Computed values

orthorhombic CsAuCdTe2 (Cmme, No. 67) by MACE-MPA-0 (machine-learned potential) -> volume 38.9 Å³ per atom